Compound	Space group	Case	Functional	Volume [Å³/atom]
SrCaIr₂O₆	No. 12	2 + 2 superlattice	HSE06	11.7